Computed values

| compound | symmetry | method | electron density-of-states effective mass [m0] | effective DOS N<sub>c</sub> (T = 300 K) [cm⁻³] | separation between the lowest conduction band and the next one of the same spin [eV] | energy distance to the bottom of the conduction band of opposite spin [eV] | m<sub>h</sub> [m0] | hole DOS effective mass [m0] |
|---|---|---|---|---|---|---|---|---|
| Cs<sub>3</sub>AgCa<sub>2</sub>F<sub>9</sub> | C2/m | DFT (r2SCAN) | 13 | 1.2e+21 | 4.82 | 4.77 | 44 | 14 |